Simulation summary

| crystal | case | functional | remark | transition-state energy relative to the initial state, excluding zero-point energy [eV] |
|---|---|---|---|---|
| outward C diffusion at stepped Ru(10-15) | 1.0 C/nm², subsurface (≤ 2.15 Å deep) → surface, most stable site of each | rev-vdW-DF2 | not checked against measurements; a lower route may have been missed; not the effective barrier, as the route passes a lower minimum that would trap the atom | 0.10 |